Computed values

* silanol-terminated SiO2(101) in the α-cristobalite structure, αOH = 4.9 OH/nm² (single silanols only), reaction O-Hf(NEt2)3* + H2O + H2O → O-Hf(NEt2)2(OH)* + HNEt2 + H2O (co-reactant's ligand exchange; following O-H* + Hf(NEt2)4 → O-Hf(NEt2)3* + HNEt2; the grafted Hf is bonded to one O and one OH of the surface), 1.63 nm² cell: rev-vdW-DF2//r2SCAN+rVV10 (remark: r2SCAN+rVV10 missed its lab check on barriers; a barrierless path may exist; a higher saddle may lie on the way; a lower path may exist) energy barrier measured from the adsorbed state 0.47 eV, transition-state energy relative to the separated reactants -0.63 eV
* wurtzite CdS, interstitial Fe: DD-RSH-CAM shortest Fe–S bond length, q = +2 2.54 Å, shortest Fe–S bond length, q = +1 2.30 Å
* amorphous indium-gallium oxide (1:1 In:Ga), O atom (neighbours Ga at 1.86 Å (which has 4 O), Ga at 1.93 Å (4 O), In at 2.15 Å (5 O); 2.95 Å from the defect) at an O vacancy holding one H (charge 0; as H on metal; the missing O was bonded to 1 In and 2 Ga; nearest metals In at 1.6 Å, Ga at 2.0 Å, Ga at 2.7 Å, Ga at 3.5 Å and In at 3.7 Å): HSE06 on r2SCAN geometries (remark: not checked against measurements; a learned potential made the glass; this form is never the stable one in HSE06) A_iso(¹⁷O) -43.9 MHz, smallest-magnitude ¹⁷O A-tensor principal component -32.8 MHz, oxygen-17 principal hyperfine parameter A of intermediate magnitude -33.2 MHz, ¹⁷O hyperfine principal value (largest in magnitude) -65.6 MHz
* nickel film strained to the in-plane lattice constant of bare, tantalum-terminated θ-TaN(0001), 2 monolayers: r2SCAN+rVV10 (remark: the slab's magnetism may be an artefact) electronic work function (EWF) 3.98 eV, d_min(first layer–Ta_sub) 2.59 Å, first-layer Bader charge per atom -0.43 e, magnitude of the Hirshfeld spin moment per top-layer atom 1.06 μ_B, top-layer d-band center, εd − EF -1.74 eV
* a-In–Ga–Zn–O with cation ratio In:Ga:Zn = 5:1:6, Zn atom (with a share of the trapped electrons; neighbours O at 1.96, 1.98 and 2.01 Å; nearest metal Zn at 2.39 Å; 6.14 Å from the defect) at interstitial H (charge -1; as a hydroxyl; nearest metals Zn at 2.3 Å, Zn at 2.4 Å, Zn at 2.8 Å, Zn at 2.8 Å and In at 2.8 Å): HSE06 on r2SCAN geometries (remark: such values missed their lab check; a learned potential made the glass; it may ionize in a larger cell; metals trap two of the electrons, and in HSE06 such forms are almost never as stable as charge +1; includes a lasting rearrangement of the glass) ⁶⁷Zn NMR quadrupolar coupling parameter C_Q 11.5 MHz, ηQ 0.54
* gas-phase dissociative electron attachment e⁻ + Zn(NHMe)2 → Zn(NHMe)⁻ + NHMe: CCSD(T)//ωB97X-D3(BJ) (remark: not checked against measurements) thermochemical threshold at 0 K 2.17 eV
* uncharged aqueous species [ReO2F3(H2O)], octahedral, singlet: B3LYP-D4/C-PCM with 12 explicit outer waters average Re–F bond length 1.917 Å, mean bond length ⟨Re–O_oxo⟩ 1.696 Å, d_avg(Re–OH₂) 2.094 Å, number of hydrogen bonds accepted from the solute by outer-shell water molecules 2, number of solute–outer water hydrogen bonds with the solute as acceptor 1
* otherwise H-terminated 4H-SiC(000-1) with bilayer steps, reaction C2H4(g) → C2H4* (addition to dangling bonds; one C atom bonds to the bare site) at a bare Si atom at a step's edge, a neighbouring Si bears H, 2.62 nm² cell: rev-vdW-DF2//r2SCAN+rVV10 (remark: not checked against measurements) reaction energy ΔE, separated reactants → product -0.78 eV